Relaxed structures from a DFT study of these cases:
- interstitial N in CuAl (C2/m)
- N at a vacancy of Cu near Cu on Al's site in CuAl (C2/m)
- interstitial N next to a vacancy of Al in CuAl (C2/m)
- interstitial N next to a vacancy of Cu in CuAl (C2/m)
- off-center N on Cu's site in CuAl (C2/m)

They can include metastable forms and reference structures, such as a clean host or a free molecule. Learned potentials proposed many of the starting structures, and made any amorphous part.

A periodic cell (Al119Cu120N), relaxed in r2SCAN:
240
Lattice="-8.0556 -12.1939 -5.623 -8.0556 12.1939 -5.623 15.8991 0 -5.6252" pbc="T T T"
Cu -0.211 -0.011 -16.784
Cu -2.383 -0.003 -15.456
Al -0.125 0.001 -14.221
Al 3.817 -4.068 -14.053
Al 3.812 -0.005 -14.053
Al -2.167 -2.051 -14.047
Al -2.186 2.055 -14.026
Al 1.804 -2.043 -13.831
Al -4.217 -0.003 -13.836
Al 1.805 2.042 -13.83
Cu 5.724 -8.15 -12.603
Cu -0.287 -6.099 -12.589
Cu 5.701 -4.071 -12.596
Cu -0.285 -2.036 -12.58
Cu -6.298 0.002 -12.594
Cu 5.696 -0.003 -12.596
Cu -0.286 2.034 -12.581
Cu 5.701 4.061 -12.59
Cu -0.284 6.099 -12.598
Cu 4.057 -6.103 -12.524
Cu -1.933 -4.069 -12.527
Cu -7.939 -2.029 -12.538
Cu 4.054 -2.037 -12.519
Cu -1.946 -0.001 -12.535
Cu -7.937 2.033 -12.537
Cu 4.051 2.029 -12.524
Cu -1.936 4.07 -12.525
Cu 4.048 6.085 -12.543
Cu 5.683 8.07 -12.511
Al 0.403 -8.131 -11.267
Al 6.395 -6.098 -11.272
Cu -4.133 -4.062 -11.256
Al 0.41 -4.069 -11.263
Cu -10.132 -2.029 -11.251
Al -5.592 -2.031 -11.283
Al 6.399 -2.034 -11.272
Al -11.591 0.002 -11.278
Cu -4.141 0 -11.251
Cu -10.136 2.03 -11.253
Al -5.592 2.034 -11.278
Al 6.397 2.023 -11.271
Al 0.411 4.068 -11.273
Cu 1.863 6.101 -11.254
Al 0.408 8.129 -11.278
Al 3.319 8.135 -11.257
Al 6.388 10.122 -11.261
Al 6.411 -10.133 -11.18
Al 3.312 -8.135 -11.221
Cu 7.856 -8.109 -11.237
Al -2.674 -6.097 -11.222
Cu 1.86 -6.101 -11.24
Al 3.311 -4.065 -11.212
Al -2.684 -2.035 -11.22
Cu 1.861 -2.033 -11.23
Al -8.684 0.001 -11.23
Al 0.406 -0.001 -11.239
Al 3.311 -0.003 -11.21
Al -2.688 2.036 -11.215
Cu 1.86 2.031 -11.231
Cu -4.139 4.069 -11.249
Al 3.312 4.061 -11.217
Al -2.679 6.1 -11.227
Al 6.407 6.069 -11.24
Cu 7.851 8.105 -11.239
Cu 5.646 -8.115 -9.952
Cu -0.337 -6.094 -9.954
Cu -6.338 -4.064 -9.982
Cu 5.653 -4.063 -9.961
Cu -12.322 -2.036 -9.965
Cu -0.339 -2.033 -9.97
Cu -6.339 0 -9.967
Cu 5.664 -0.005 -9.959
Cu -12.324 2.03 -9.961
Cu -0.337 2.032 -9.959
Cu -6.338 4.062 -9.969
Cu 5.652 4.052 -9.954
Cu -0.335 6.101 -9.967
Cu 4 -10.175 -9.896
Cu -1.987 -8.132 -9.899
Cu 4.002 -6.098 -9.89
Cu -1.982 -4.065 -9.9
Cu -7.989 -2.033 -9.906
Cu 4.001 -2.033 -9.88
Cu -13.961 -0.009 -9.89
Cu -1.981 0 -9.919
Cu -7.988 2.033 -9.904
Cu 4.008 2.028 -9.887
Cu -1.987 4.069 -9.903
Cu 4.009 6.099 -9.904
Cu -1.988 8.132 -9.905
Cu 5.654 8.114 -9.934
Cu 4 10.167 -9.896
Al 1.906 -10.158 -8.653
Al -4.083 -8.144 -8.656
Al -10.064 -6.11 -8.652
Al -4.082 -4.07 -8.666
Al 7.917 -4.051 -8.651
Al -10.073 -2.036 -8.65
Al -4.083 0 -8.674
Al 7.952 -0.01 -8.66
Al -10.073 2.028 -8.651
Al -4.091 4.082 -8.667
Al 1.916 6.105 -8.663
Al -4.075 8.103 -8.654
Al 1.903 10.161 -8.655
Al 7.91 -8.12 -8.642
Al 1.909 -6.092 -8.646
Al 1.896 -2.014 -8.628
Al 1.911 2.007 -8.638
Al 7.912 4.051 -8.644
Al -10.039 6.135 -8.627
Al 7.909 8.121 -8.641
Al -6.114 -2.041 -8.45
Al -0.091 4.065 -8.456
Al -0.111 -8.128 -8.436
Al -6.089 -6.092 -8.445
Al 5.893 -6.088 -8.435
Al -0.112 -4.048 -8.42
Al 5.9 -2.032 -8.437
Al -0.165 -0.008 -8.365
Al -6.112 2.038 -8.445
Al 5.901 2.022 -8.436
Al -12.075 4.067 -8.433
Al 11.863 4.055 -8.422
Al -6.134 6.108 -8.417
Al 5.884 6.082 -8.423
Al -0.113 8.137 -8.444
Al -2.135 -10.168 -8.224
Al -8.089 -8.118 -8.242
Al 3.861 -8.122 -8.213
Al -2.13 -6.1 -8.223
Al 9.874 -6.059 -8.216
Al -8.113 -4.068 -8.223
Al 3.863 -4.059 -8.214
Al -2.118 -2.039 -8.232
Al 9.941 -2.02 -8.203
Al -8.124 -0.002 -8.226
Al 3.879 -0.004 -8.208
Al -2.131 2.05 -8.245
Al 9.904 1.989 -8.207
Al -8.121 4.069 -8.224
Al 3.863 4.052 -8.215
Al -2.121 6.089 -8.224
Al 9.858 6.085 -8.211
Al 3.862 8.131 -8.221
Al -8.182 8.268 -8.226
Al -2.138 10.169 -8.23
Cu -4.241 -10.166 -6.989
Cu 1.768 -8.124 -6.974
Cu -4.217 -6.098 -6.971
Cu 1.767 -4.056 -6.956
Cu -4.225 -2.056 -7.025
Cu 7.791 -2.034 -6.991
Cu 1.782 0.002 -6.967
Cu 7.782 2.031 -6.98
Cu -4.229 2.058 -7.005
Cu 1.768 4.058 -6.962
Cu -4.219 6.095 -6.981
Cu 1.771 8.134 -6.985
Cu -4.227 10.163 -6.974
Cu -5.863 -8.132 -6.911
Cu 0.123 -6.089 -6.905
Cu -5.863 -4.064 -6.907
Cu 6.124 -4.061 -6.909
Cu 12.151 -2.052 -6.914
Cu 0.11 -1.989 -6.867
Cu -5.88 -0.006 -6.932
Cu 6.144 -0.004 -6.912
Cu 0.114 2.002 -6.926
Cu 12.117 2.043 -6.924
Cu -5.869 4.063 -6.914
Cu 6.122 4.06 -6.908
Cu 0.133 6.113 -6.927
Cu -5.861 8.117 -6.905
Cu 13.644 0.012 -6.637
Al -3.574 -0.001 -5.785
Al -3.535 -8.132 -5.65
Al -3.515 -4.07 -5.667
Cu -2.088 -2.041 -5.67
Al 8.467 -0.001 -5.656
Al 11.342 -0.01 -5.668
Cu -2.08 2.076 -5.702
Al -0.641 4.107 -5.67
Al 2.483 6.108 -5.669
Al -3.531 8.13 -5.65
Al -6.607 -10.163 -5.588
Al -0.625 -8.134 -5.608
Al -6.583 -6.092 -5.589
Cu -2.073 -6.111 -5.625
Al 2.471 -6.099 -5.643
Cu -8.051 -4.068 -5.622
Al -0.649 -4.065 -5.587
Cu 3.926 -4.065 -5.631
Al -6.608 -2.029 -5.586
Al 2.469 -2.021 -5.635
Al 5.364 -2.029 -5.609
Cu 9.913 -2.039 -5.623
Cu -8.046 -0.001 -5.624
Cu 3.914 0.003 -5.619
Al -6.578 2.017 -5.58
Al 2.481 2.023 -5.639
Al 5.375 2.028 -5.606
Cu 9.914 2.033 -5.625
Cu -8.047 4.042 -5.617
Al -3.54 4.074 -5.642
Cu 3.933 4.065 -5.634
Al -6.597 6.084 -5.587
Cu -2.077 6.112 -5.628
Al -0.625 8.134 -5.609
Al -6.608 10.147 -5.606
Al -0.999 0.01 -4.869
Cu -4.306 -2.044 -4.432
Cu 7.708 -2.029 -4.355
Cu 0.173 2.181 -4.445
Cu 1.771 4.112 -4.352
Cu -5.903 -8.127 -4.268
Cu -4.243 -6.091 -4.316
Cu 0.077 -6.107 -4.289
Cu -5.888 -4.068 -4.261
Cu 1.735 -4.098 -4.337
Cu 0.135 -2.103 -4.349
Cu 1.604 0.015 -4.306
Cu 6.053 -0.002 -4.275
Cu -4.244 2.031 -4.33
Cu 7.713 2.028 -4.345
Cu -5.904 4.056 -4.27
Cu -4.264 6.099 -4.333
Cu 0.079 6.101 -4.287
Cu -5.906 8.124 -4.266
Cu -5.813 0 -4.248
Al -1.941 2.14 -3.11
Al -3.614 -0.14 -2.978
Al 3.939 0.014 -3.049
N -1.718 0.257 -3.035
Al -3.889 -3.974 -2.876
Al 1.986 -2.074 -2.85
Al 7.94 0 -2.821
Al 1.869 2.011 -2.794
Al -0.153 -0.524 -2.351
Cu 2.16 -0.006 -1.298

A periodic cell (Al119Cu120N), relaxed in r2SCAN:
240
Lattice="-8.0556 -12.1939 -5.623 -8.0556 12.1939 -5.623 15.8991 0 -5.6252" pbc="T T T"
Cu -2.477 0.005 -15.778
N -0.719 -1.136 -15.555
Al -1.914 -2.031 -14.399
Al -0.008 -0.031 -14.193
Al -2.155 2 -14.096
Al -4.115 -0.08 -13.873
Al 1.814 2.057 -13.871
Al 1.848 -2.085 -13.752
Cu 5.69 -8.095 -12.618
Cu -1.927 -4.061 -12.583
Cu 5.702 -4.055 -12.607
Cu -6.246 -0.004 -12.627
Cu -1.909 -0.023 -12.561
Cu 5.714 0 -12.599
Cu -0.283 2.025 -12.616
Cu 5.699 4.063 -12.596
Cu -0.298 6.094 -12.597
Cu 4.051 -6.086 -12.534
Cu -0.314 -2.061 -12.531
Cu -7.911 -2.033 -12.532
Cu 4.074 -2.031 -12.509
Cu -7.914 2.029 -12.539
Cu 4.058 2.029 -12.532
Cu -1.94 4.053 -12.547
Cu 4.036 6.091 -12.537
Cu 5.678 8.175 -12.537
Al 6.339 -10.092 -11.325
Al 0.404 -8.138 -11.27
Al 6.387 -6.078 -11.272
Cu -4.113 -4.056 -11.286
Al 0.4 -4.082 -11.26
Al -5.57 -2.032 -11.293
Al -2.654 -2.032 -11.279
Al 6.4 -2.03 -11.26
Al -11.555 0.006 -11.267
Cu -4.117 -0.009 -11.27
Cu -10.107 2.042 -11.255
Al -5.576 2.029 -11.28
Cu 1.85 2.019 -11.266
Al 6.391 2.029 -11.267
Al 0.396 4.062 -11.275
Al 6.357 6.087 -11.281
Al 0.401 8.124 -11.271
Al 3.308 -8.126 -11.228
Al -2.671 -6.096 -11.224
Cu 1.855 -6.102 -11.243
Al 3.306 -4.067 -11.225
Cu -10.118 -2.03 -11.243
Cu 1.856 -2.042 -11.202
Al -8.666 0.001 -11.229
Al 0.399 -0.013 -11.243
Al 3.31 -0.005 -11.218
Al -2.674 2.023 -11.245
Cu -4.133 4.065 -11.247
Al 3.294 4.055 -11.231
Cu 7.84 4.072 -11.248
Al -2.686 6.094 -11.221
Cu 1.848 6.096 -11.248
Cu 7.821 8.019 -11.238
Al 3.326 8.131 -11.222
Cu 5.644 -8.107 -9.961
Cu -0.34 -6.105 -9.96
Cu -6.317 -4.06 -9.984
Cu 5.642 -4.058 -9.963
Cu -12.384 -2.015 -10.003
Cu -6.322 -0.003 -9.983
Cu 5.642 -0.004 -9.962
Cu -0.344 2.029 -9.973
Cu -12.267 2.066 -9.952
Cu 5.638 4.046 -9.966
Cu -6.324 4.07 -9.957
Cu -0.348 6.096 -9.962
Cu 5.625 8.076 -9.969
Cu 4.007 -10.163 -9.918
Cu -1.986 -8.134 -9.893
Cu 3.998 -6.097 -9.893
Cu -1.98 -4.061 -9.912
Cu -7.974 -2.032 -9.902
Cu -0.339 -2.041 -9.931
Cu 3.999 -2.037 -9.881
Cu -1.982 -0.008 -9.913
Cu -13.862 0.072 -9.925
Cu -7.964 2.032 -9.907
Cu 3.991 2.025 -9.894
Cu -1.987 4.057 -9.906
Cu 3.983 6.069 -9.902
Cu -2.007 8.127 -9.882
Cu 3.993 10.14 -9.908
Al 1.933 -10.193 -8.655
Al -4.076 -8.131 -8.652
Al 7.901 -8.119 -8.659
Al -10.063 -6.084 -8.659
Al -4.072 -4.065 -8.671
Al 7.893 -4.058 -8.65
Al -10.07 -2.034 -8.663
Al -4.075 0 -8.664
Al 1.899 2.025 -8.654
Al -4.076 4.074 -8.655
Al 7.89 4.055 -8.652
Al 1.906 6.097 -8.65
Al 7.909 8.017 -8.656
Al 1.907 10.159 -8.67
Al 1.912 -6.099 -8.643
Al 1.915 -2.035 -8.621
Al 7.889 -0.006 -8.648
Al -10.046 2.041 -8.646
Al -10.071 6.108 -8.637
Al -4.11 8.152 -8.611
Al -0.099 -8.133 -8.434
Al -6.091 -6.089 -8.442
Al 5.878 -6.089 -8.432
Al -12.078 -4.054 -8.445
Al -0.108 -4.074 -8.425
Al 11.887 -4.044 -8.423
Al -6.088 -2.03 -8.449
Al 5.875 -2.035 -8.424
Al -12.058 -0.004 -8.423
Al -0.115 0.004 -8.423
Al -6.088 2.031 -8.445
Al 5.874 2.021 -8.431
Al -12.073 4.074 -8.439
Al -0.11 4.064 -8.435
Al -6.109 6.125 -8.404
Al 5.855 6.072 -8.429
Al -0.108 8.129 -8.439
Al -0.103 12.187 -8.435
Al -2.126 -10.169 -8.216
Al -8.111 -8.124 -8.224
Al 3.87 -8.146 -8.22
Al -2.118 -6.103 -8.217
Al 9.849 -6.083 -8.219
Al -8.101 -4.058 -8.227
Al 3.863 -4.069 -8.204
Al -2.132 -2.036 -8.22
Al 9.853 -2.031 -8.213
Al -8.102 -0.003 -8.229
Al 3.861 -0.004 -8.208
Al -2.124 2.035 -8.229
Al 9.836 2.033 -8.23
Al -8.11 4.067 -8.221
Al 3.851 4.051 -8.222
Al -2.131 6.102 -8.219
Al 9.862 6.081 -8.216
Al -8.139 8.141 -8.166
Al 3.875 8.16 -8.25
Al -2.116 10.16 -8.213
Cu -4.216 -10.163 -6.961
Cu 1.782 -8.132 -6.975
Cu -4.208 -6.088 -6.979
Cu 1.771 -4.064 -6.954
Cu -4.213 -2.031 -6.98
Cu 7.757 -2.036 -6.972
Cu 1.77 -0.002 -6.961
Cu 13.713 0.045 -7.035
Cu -4.212 2.036 -6.983
Cu 7.754 2.026 -6.97
Cu 1.767 4.061 -6.969
Cu -4.216 6.102 -6.969
Cu 7.76 6.074 -6.972
Cu 1.783 8.126 -6.987
Cu -4.192 10.168 -6.98
Cu -5.858 -8.119 -6.914
Cu 0.131 -6.095 -6.897
Cu -5.851 -4.058 -6.913
Cu 6.111 -4.066 -6.891
Cu 0.118 -2.033 -6.904
Cu 12.102 -2.017 -6.896
Cu -5.855 0.001 -6.916
Cu 6.109 -0.005 -6.893
Cu 0.126 2.033 -6.899
Cu 12.073 2.057 -6.943
Cu -5.859 4.064 -6.915
Cu 6.11 4.055 -6.904
Cu 0.123 6.097 -6.91
Cu -5.9 8.212 -6.823
Al -3.51 -8.117 -5.653
Al -3.524 0.003 -5.653
Al -3.519 4.068 -5.653
Al 2.477 6.1 -5.658
Al -6.578 -10.12 -5.59
Cu -8.057 -8.099 -5.632
Al -0.601 -8.123 -5.596
Al -6.595 -6.08 -5.605
Cu -2.065 -6.094 -5.619
Al 2.461 -6.094 -5.629
Cu -8.053 -4.057 -5.627
Al -3.519 -4.059 -5.644
Al -0.62 -4.061 -5.584
Cu 3.906 -4.063 -5.595
Al -6.604 -2.029 -5.608
Cu -2.072 -2.029 -5.605
Al 2.454 -2.033 -5.612
Al 5.36 -2.035 -5.589
Cu 9.896 -2.043 -5.625
Cu -8.056 0.004 -5.627
Al -0.623 0.002 -5.593
Cu 3.91 -0.003 -5.603
Al 8.456 -0.004 -5.646
Al 11.352 -0.012 -5.631
Al -6.609 2.035 -5.616
Cu -2.071 2.037 -5.635
Al 2.464 2.032 -5.64
Al 5.368 2.028 -5.591
Cu 9.909 2.025 -5.627
Al -0.618 4.068 -5.597
Cu 3.92 4.064 -5.623
Al -6.579 6.088 -5.59
Cu -2.072 6.105 -5.624
Al -3.532 8.141 -5.646
Al -0.618 8.133 -5.605
Al -7.059 10.22 -5.227
Cu -4.275 -2.028 -4.35
Cu -4.283 2.041 -4.358
Cu -5.904 -8.103 -4.274
Cu -4.259 -6.083 -4.333
Cu 0.075 -6.086 -4.255
Cu -5.907 -4.056 -4.265
Cu 1.705 -4.053 -4.304
Cu 0.073 -2.029 -4.275
Cu 7.697 -2.036 -4.346
Cu -5.924 0.003 -4.283
Cu 1.717 -0.002 -4.325
Cu 6.054 -0.001 -4.259
Cu 0.077 2.036 -4.269
Cu 7.716 2.027 -4.334
Cu -5.919 4.059 -4.277
Cu 1.729 4.066 -4.335
Cu -4.26 6.1 -4.341
Cu 0.085 6.105 -4.283
Cu -5.927 8.158 -4.261
Al -2.034 2.06 -3.055
Al -1.994 -2.015 -2.965
Al 3.954 -0.018 -2.996
Al -4.049 -0.001 -2.829
Al 1.961 2.019 -2.799
Al -4.037 4.079 -2.825
Al 1.881 -2.018 -2.713
Al -0.081 0.019 -2.613
Cu 2.181 -0.067 -1.201
Cu -0.032 0.194 -0.13

A periodic cell (Al119Cu120N), relaxed in r2SCAN:
240
Lattice="-8.0556 -12.1939 -5.623 -8.0556 12.1939 -5.623 15.8991 0 -5.6252" pbc="T T T"
Cu -2.473 0.122 -15.549
Al -0.123 0.148 -14.243
Al 3.828 -4.082 -14.044
Al 3.828 0.017 -14.044
Al -2.208 2.071 -14.038
Al 1.762 -2.032 -13.856
Al -4.18 -0.049 -13.837
Al 1.824 2.078 -13.829
Cu -0.411 -2.032 -12.77
Cu 5.698 -8.138 -12.594
Cu -1.942 -4.088 -12.579
Cu 5.708 -4.07 -12.594
Cu -6.279 0.002 -12.598
Cu -1.942 0.023 -12.579
Cu 5.708 0.005 -12.594
Cu -0.292 2.07 -12.592
Cu 5.698 4.073 -12.594
Cu -0.295 6.104 -12.596
Cu 5.671 8.145 -12.561
Cu 4.063 -6.096 -12.512
Cu -7.914 -2.032 -12.538
Cu 4.042 -2.032 -12.543
Cu -7.93 2.036 -12.529
Cu 4.063 2.032 -12.512
Cu -1.944 4.079 -12.524
Cu 4.036 6.087 -12.53
Al 6.392 -10.174 -11.277
Al 0.403 -8.137 -11.263
Al 6.405 -6.099 -11.268
Cu -4.119 -4.051 -11.267
Al 0.358 -4.044 -11.323
Al -5.572 -2.032 -11.284
Al -2.631 -2.032 -11.342
Cu 1.825 -2.032 -11.284
Al 6.392 -2.032 -11.272
Al -11.574 0.006 -11.261
Cu -4.119 -0.013 -11.267
Al 0.358 -0.02 -11.323
Al -5.58 2.03 -11.277
Al 6.405 2.035 -11.268
Al 0.403 4.072 -11.263
Al 6.392 6.11 -11.277
Al 0.411 8.133 -11.274
Al 3.292 -8.119 -11.228
Cu 7.844 -8.146 -11.246
Al -2.68 -6.096 -11.217
Cu 1.846 -6.089 -11.24
Al 3.288 -4.056 -11.226
Cu -10.124 -2.032 -11.238
Al -8.67 -0.001 -11.226
Al 3.288 -0.008 -11.226
Cu -10.115 2.037 -11.246
Al -2.68 2.031 -11.217
Cu 1.846 2.024 -11.24
Cu -4.137 4.067 -11.244
Al 3.292 4.054 -11.228
Cu 7.844 4.082 -11.246
Al -2.685 6.102 -11.217
Cu 1.851 6.104 -11.246
Al 3.338 8.138 -11.197
Cu 7.803 8.173 -11.233
Cu 7.803 12.151 -11.233
N 7.691 10.162 -10.966
Cu 5.641 -8.116 -9.972
Cu -0.347 -6.089 -9.971
Cu -6.321 -4.062 -9.973
Cu 5.645 -4.063 -9.968
Cu -0.345 -2.032 -9.983
Cu -6.321 -0.002 -9.973
Cu 5.645 -0.001 -9.968
Cu -0.347 2.025 -9.971
Cu -12.298 2.051 -9.963
Cu -6.328 4.066 -9.962
Cu 5.641 4.051 -9.972
Cu -0.342 6.1 -9.961
Cu 3.974 -10.114 -9.897
Cu -1.989 -8.131 -9.895
Cu 3.993 -6.083 -9.896
Cu -1.99 -4.053 -9.909
Cu -12.307 -2.032 -9.91
Cu -7.973 -2.032 -9.9
Cu 3.993 -2.032 -9.907
Cu -1.99 -0.012 -9.909
Cu -13.924 0.055 -9.887
Cu -7.969 2.03 -9.899
Cu 3.993 2.019 -9.896
Cu -1.989 4.067 -9.895
Cu 3.974 6.049 -9.897
Cu 5.583 8.007 -9.926
Cu -1.985 8.133 -9.896
Cu 4.094 10.162 -9.887
Al 6.558 10.162 -9.549
Al 7.893 -8.114 -8.655
Al -4.075 -4.061 -8.662
Al 7.897 -4.061 -8.65
Al 1.901 -2.032 -8.671
Al -4.075 -0.004 -8.662
Al 7.897 -0.004 -8.65
Al 7.893 4.05 -8.655
Al -4.071 8.128 -8.653
Al 1.945 10.162 -8.671
Al 1.913 -10.168 -8.64
Al -4.077 -8.128 -8.647
Al -10.056 -6.105 -8.645
Al 1.902 -6.095 -8.65
Al -10.052 -2.032 -8.636
Al -10.056 2.041 -8.645
Al 1.902 2.031 -8.65
Al -4.077 4.063 -8.647
Al -10.074 6.099 -8.642
Al 1.913 6.103 -8.64
Al 7.932 7.981 -8.62
Al -0.107 -8.127 -8.434
Al -6.09 -6.097 -8.436
Al 5.877 -6.087 -8.434
Al -0.111 -4.062 -8.448
Al 11.871 -4.055 -8.42
Al -6.089 -2.032 -8.438
Al 5.877 -2.032 -8.438
Al -0.111 -0.002 -8.448
Al 11.871 -0.01 -8.42
Al -6.09 2.033 -8.436
Al 5.877 2.022 -8.434
Al -12.075 4.068 -8.438
Al -0.107 4.062 -8.434
Al -6.091 6.093 -8.435
Al 5.847 6.058 -8.415
Al -0.097 8.131 -8.439
Al -2.121 -10.16 -8.217
Al -8.108 -8.131 -8.216
Al 3.852 -8.11 -8.221
Al -2.122 -6.095 -8.222
Al 9.851 -6.095 -8.219
Al -8.103 -4.066 -8.222
Al 3.86 -4.057 -8.223
Al -2.129 -2.032 -8.237
Al 9.851 -2.032 -8.216
Al -8.103 0.002 -8.222
Al 3.86 -0.007 -8.223
Al -2.122 2.03 -8.222
Al 9.851 2.03 -8.219
Al 3.852 4.046 -8.221
Al -8.108 4.066 -8.216
Al -2.121 6.095 -8.217
Al 9.88 6.051 -8.206
Al -8.122 8.116 -8.202
Al 3.876 8.179 -8.214
Al -2.109 10.162 -8.22
Cu -4.208 -10.159 -6.972
Cu 1.768 -8.124 -6.966
Cu -4.209 -6.089 -6.974
Cu 1.768 -4.06 -6.977
Cu -4.208 -2.032 -6.976
Cu 7.76 -2.032 -6.974
Cu 1.768 -0.005 -6.977
Cu -4.209 2.024 -6.974
Cu 7.761 2.025 -6.973
Cu 1.768 4.06 -6.966
Cu -4.208 6.094 -6.972
Cu 7.763 6.059 -6.969
Cu 1.776 8.127 -6.975
Cu -4.199 10.162 -6.98
Cu -5.857 -8.133 -6.901
Cu 0.124 -6.09 -6.903
Cu -5.855 -4.066 -6.906
Cu 6.113 -4.061 -6.904
Cu 0.119 -2.032 -6.921
Cu 12.086 -2.032 -6.902
Cu -5.855 0.002 -6.906
Cu 6.113 -0.004 -6.904
Cu 13.727 -0.016 -6.938
Cu 0.124 2.025 -6.903
Cu 12.091 2.042 -6.907
Cu -5.857 4.069 -6.901
Cu 6.111 4.05 -6.901
Cu 0.125 6.093 -6.906
Cu -5.849 8.112 -6.915
Al -3.515 -8.123 -5.651
Al 8.466 -0.003 -5.651
Al -3.515 4.058 -5.651
Al 2.476 6.1 -5.654
Al -6.623 -10.183 -5.6
Al -0.613 -8.124 -5.594
Al -6.606 -6.102 -5.602
Cu -2.067 -6.096 -5.623
Al 2.464 -6.093 -5.649
Cu -8.052 -4.061 -5.622
Al -3.516 -4.059 -5.64
Al -0.616 -4.06 -5.589
Cu 3.917 -4.062 -5.627
Al -6.598 -2.032 -5.601
Cu -2.067 -2.032 -5.596
Al 2.459 -2.032 -5.642
Al 5.371 -2.032 -5.598
Cu 9.918 -2.032 -5.618
Cu -8.052 -0.003 -5.622
Al -3.516 -0.006 -5.64
Al -0.616 -0.004 -5.589
Cu 3.917 -0.002 -5.627
Al 11.393 -0.009 -5.574
Al -6.606 2.037 -5.602
Cu -2.067 2.031 -5.623
Al 2.464 2.028 -5.649
Al 5.371 2.028 -5.594
Cu 9.906 2.025 -5.623
Al -0.613 4.059 -5.594
Cu 3.919 4.062 -5.621
Al -6.623 6.118 -5.6
Cu -2.06 6.093 -5.623
Al -3.518 8.124 -5.638
Al -0.614 8.131 -5.603
Al -6.419 10.162 -5.589
Cu -5.907 -8.132 -4.275
Cu -4.264 -6.088 -4.338
Cu 0.073 -6.093 -4.263
Cu -5.91 -4.069 -4.27
Cu 1.723 -4.064 -4.334
Cu -4.268 -2.032 -4.338
Cu 0.074 -2.032 -4.267
Cu 7.724 -2.032 -4.342
Cu -5.91 0.004 -4.27
Cu 1.723 0 -4.334
Cu 6.071 -0.003 -4.273
Cu -4.264 2.024 -4.338
Cu 0.073 2.028 -4.263
Cu 7.713 2.029 -4.338
Cu -5.907 4.067 -4.275
Cu 1.727 4.064 -4.339
Cu -4.242 6.078 -4.34
Cu 0.086 6.099 -4.276
Cu -5.868 8.074 -4.264
Al -1.993 -2.032 -2.957
Al 3.984 0.001 -3.03
Al -2.018 2.03 -3.019
Al 1.952 -2.032 -2.803
Al 7.958 -0.001 -2.816
Al 1.964 2.036 -2.812
Al -4.02 4.061 -2.815
Al -0.066 0.013 -2.579
Cu 2.207 0.017 -1.292
